First-principles data

formula & case & functional & remark & ¹¹⁵In quadrupolar coupling constant C_Q [MHz] \\
\hline
amorphous InGaZnO4 & In atom (bonded to 5 O; 3.91 Å from the defect) at an O vacancy holding two H (charge +2; as one H on metal and a hydroxyl; the missing O was bonded to 1 In, 1 Ga and 1 Zn; nearest metals Zn at 1.9 Å, Ga at 2.0 Å, In at 2.5 Å, Ga at 2.7 Å and Ga at 3.1 Å) & LAK on r2SCAN geometries & such values missed their lab check, which had only other elements; a learned potential made the glass & 263 \\